Calculated properties

HfTiN₂ (P4/nmm), (100) facet, slab thickness = 4.7 Å by PBE => computed energy gap 0.00 eV
Al₂SeS, iodine at the selenium position (I_Se) in a sheet, sublattice concentration 1/9 by TPSS (remark: doubtful: the moment doesn't fit the electron count, so bands are partly filled on this k-mesh) => total spin magnetic moment of the cell 0.747 μB, highest spin magnetic moment among all atomic sites 0.014 μB
AlNbO₄ (Cmmm) by r2SCAN => computed energy gap 1.89 eV
CdZnS₂ (R3m), (112̄0) facet, slab thickness = 11.8 Å by r2SCAN => ionization energy 6.24 eV
B₂AsSb (R3m), (112̄0) facet, slab thickness = 8.9 Å by HSE06@PBE => computed min. direct gap 1.237 eV
In2Te5 (Cmc21) by LDA => enthalpy of formation -0.19 eV atom⁻¹ [measured: In2Te5 (phase not stated): formation enthalpy = -175.3 kJ/mol (298.15 K)]
Fe₂PCl (P4mm) by LDA (remark: doubtful) => cell volume per atom 15.1 A^3/atom
PdTa2S4Se2, As substituting for Se (10-fold site) in a sheet, 16.7% As by PBEsol (remark: doubtful) => work function Φ 5.19 eV